{"formula": "Br3RbSr", "sg": "Pnma", "xc": "HSE06", "calculated band-gap energy [eV]": 5.7}
{"formula": "CrLi3O4", "sg": "P-43m", "xc": "r2SCAN+U", "calculated band-gap energy [eV]": 0.8}
{"formula": "P4S10", "sg": "R3", "xc": "r2SCAN+D4", "calculated band-gap energy [eV]": 2.9}
{"formula": "O6OsScSr2", "sg": "P21/c", "xc": "r2SCAN+rVV10", "calculated band-gap energy [eV]": 0.6}
{"formula": "AgNaSe", "sg": "P4/nmm", "xc": "HSE06", "calculated band-gap energy [eV]": 1.3}
{"formula": "MnSbW", "sg": "F-43m", "xc": "HSE06", "calculated band-gap energy [eV]": 0.3}
{"formula": "O4RhV", "sg": "P-421m", "xc": "HSE06", "calculated band-gap energy [eV]": 1.3}
{"formula": "Ac2AsRbS2", "sg": "P-3m1", "xc": "r2SCAN+rVV10", "calculated band-gap energy [eV]": 1.5}
{"formula": "I11Mo2Rb2Tl3", "sg": "Cm", "xc": "r2SCAN", "calculated band-gap energy [eV]": 1.8}
{"formula": "MnAsO2(OH)", "sg": "Cc", "xc": "BEEF-vdW", "calculated band-gap energy [eV]": 1.9}
{"formula": "(PHICl)(PHI2)", "sg": "P1", "xc": "r2SCAN+D4", "calculated band-gap energy [eV]": 2.6}
{"formula": "Li5PO", "sg": "C2/m", "xc": "HSE06", "calculated band-gap energy [eV]": 2.3}
{"formula": "Cs3O18Sb5Zn4", "sg": "P-1", "xc": "r2SCAN+rVV10", "calculated band-gap energy [eV]": 2.4}
{"formula": "Mo2Nb2O11", "sg": "C2", "xc": "HSE06", "calculated band-gap energy [eV]": 3.1}
{"formula": "CNNa", "sg": "Imm2", "xc": "HSE06", "calculated band-gap energy [eV]": 7.1}
{"formula": "AsLiSr", "sg": "P63/mmc", "xc": "HSE06", "calculated band-gap energy [eV]": 1.9}
{"formula": "O9Sr3Tm4", "sg": "R3", "xc": "HSE06", "remark": "4f levels left out", "calculated band-gap energy [eV]": 5.2}
{"formula": "CuNbS4Tl2", "sg": "Fddd", "xc": "DD-r2SCANH with spin-orbit coupling", "calculated band-gap energy [eV]": 2.6}
{"formula": "ScIr4Al8", "sg": "I4/mmm", "xc": "PBE", "calculated band-gap energy [eV]": 0.0}
{"formula": "H3O3Tm", "sg": "P1", "xc": "optB86b-vdW", "remark": "4f levels left out", "calculated band-gap energy [eV]": 4.9}
{"formula": "Au2Si2Sr", "sg": "I4/mmm", "xc": "r2SCAN", "calculated band-gap energy [eV]": 0.0}
{"formula": "AlSbOF4", "sg": "Cc", "xc": "HSE06", "calculated band-gap energy [eV]": 4.6}
{"formula": "Cl6ScV", "sg": "C2/c", "xc": "r2SCAN+U+rVV10", "calculated band-gap energy [eV]": 1.5}
{"formula": "Ba6V2W2O17", "sg": "R3m", "xc": "HSE06", "calculated band-gap energy [eV]": 3.6}